DFT results

Crystal; Method; Remark; Result
Fm-3m Ag(110) on Ia-3 Pr2O3(110); r2SCAN+rVV10 with HSE06 band edges; "this method failed a lab check: a barrier's change between two metals on one substrate; 4f levels left out"; "Schottky barrier height for electrons 1.95 eV; Schottky barrier height for holes 3.09 eV"
AlN(10-10)/CaZn2As2(10-11) stack; r2SCAN+rVV10; -; "work of interfacial separation 1.09 J/m²; shortest nearest-neighbor distance across the interface 2.01 Å; dipole-induced potential shift at the interface 0.0951 eV"